First-principles data

Within r2SCAN, Zr2CO (space group R-3m) (under an applied pressure of 6 GPa) is found to have a cell parameter a of 3.254 Å, a c lattice constant of 16.12 Å, a density ρ of 7.090 g/cm³, a mean nearest-neighbour (NN) spacing of 2.282 Å, a minimum first-shell distance around Zr of 2.252 Å and a first-shell Zr bond distance (max.) of 2.370 Å.